First-principles data

crystal; space group; theory; remark; result
Zr32C31; No. 221; r²SCAN; -; E_f -1.00 eV/atom
MgRhCuGa; No. 216; r²SCAN; -; "C_abs/V of a small sphere in water (400–700 nm) 29 μm²/μm³; C_abs/V of a small sphere in water (700–1350 nm) 4.5 μm²/μm³"
ScZr3Rh12; No. 123; r²SCAN; metallic, and in good metals electrons carry most of the heat; "K/μ 1.99; longitudinal sound velocity 5.90 km/s; transverse sound velocity 3.23 km/s; mean sound velocity vm 3.61 km/s; Debye temperature θD 435 K; minimum lattice thermal conductivity κ_min 1.1 W/m·K"
KNpH2Br8; No. 2; r2SCAN+rVV10; -; volume 31.5 Å^3/atom